At the GGA-PBEsol level, the (110) surface of PtIn2 (Fm-3m) (11.3 Å film) shows an average nearest-neighbor distance of 2.733 Å, a film thickness (nucleus to nucleus) of 9.066 Å and a minimum interatomic distance of 2.704 Å.